When Ti substituting for Sc at the coincidence interface of Al3Sc(111) with Ti-terminated TiN(111) (one solute atom per 0.87 nm², matched at 1:4 surface cells, rotated by 0°, TiN strained by -3.4% and -3.4%) is calculated with r2SCAN (remark: not checked against measurements; an idealized interface, with no sites tried inside the TiN; the conductor would break within itself first), the E_seg^surf for solute left on TiN after separation (reference: substitutional site in bulk Al3Sc, negative if bound) is 2.79 eV.